Computed values

Crystal; Symmetry; Theory; Result
orthorhombic Ga3NiLa2; Pmm2, no. 25; r2SCAN meta-GGA; "volumetric mass density 6.683 g/cm³; average distance from each atom to its closest neighbor 2.722 Å; lattice parameter a 4.103 Å; b 4.335 Å; unit cell dimension c 7.624 Å; mean bond length between the Ga site and its 3 nearest neighbours 2.536 Å"
PdIn2; Fm-3m; r2SCAN meta-GGA; "volumetric mass density 8.502 g/cm³; average distance from each atom to its closest neighbor 2.773 Å; lattice parameter a 6.403 Å; mean bond length between the In site and its 4 nearest neighbours 2.773 Å"
hexagonal Ta5Sc; P-62m, no. 189; r2SCAN meta-GGA; "volumetric mass density 13.72 g/cm³; average distance from each atom to its closest neighbor 2.933 Å; lattice parameter a 5.193 Å; unit cell dimension c 4.923 Å; mean bond length between the Ta site and its 12 nearest neighbours 2.999 Å"
orthorhombic AuScC2; Amm2, no. 38; r2SCAN meta-GGA; "volumetric mass density 7.996 g/cm³; average distance from each atom to its closest neighbor 1.803 Å; lattice parameter a 3.226 Å; b 4.246 Å; unit cell dimension c 8.063 Å; mean bond length between the Au site and its 4 nearest neighbours 2.335 Å"
orthorhombic HgBe2SSe2; Cmc2_1, no. 36; HSE06 hybrid DFT; "volumetric mass density 5.852 g/cm³; average distance from each atom to its closest neighbor 2.220 Å; lattice parameter a 11.25 Å; b 6.600 Å; unit cell dimension c 6.248 Å; mean bond length between the Hg site and its 4 nearest neighbours 2.601 Å"
rhombohedral TaCs3SeTe3; R3m, no. 160; r2SCAN meta-GGA; "volumetric mass density 4.539 g/cm³; average distance from each atom to its closest neighbor 2.899 Å; lattice parameter a 13.14 Å; unit cell dimension c 7.641 Å; mean bond length between the Cs site and its 5 nearest neighbours 3.816 Å"
SbBPAs; Pmm2; r2SCAN meta-GGA; "volumetric mass density 4.548 g/cm³; average distance from each atom to its closest neighbor 2.125 Å; lattice parameter a 3.132 Å; b 3.539 Å; unit cell dimension c 7.853 Å; mean bond length between the Sb site and its 4 nearest neighbours 2.832 Å"
KLu2TaO6; C2/m; r2SCAN meta-GGA; "volumetric mass density 8.229 g/cm³; average distance from each atom to its closest neighbor 2.066 Å; lattice parameter a 12.15 Å; b 5.497 Å; unit cell dimension c 8.364 Å; angle β between the conventional lattice vectors a and c 105.8 degrees"